Simulation summary

formula; symmetry; method; result
TaFeIrPt; Pmmm; r2SCAN; "permittivity at 633 nm (ε1) 21; permittivity at 633 nm (ε2) 34"
Mg3CrAu12; P4/mmm; r2SCAN; "electrons per atom (filled shells, Cr 3d) 5.0; band centre from the Fermi level (filled shells, Cr 3d) -1.47 eV; electrons per atom (filled shells, Au 5d) 9.8; band centre from the Fermi level (filled shells, Au 5d) -4.77 eV"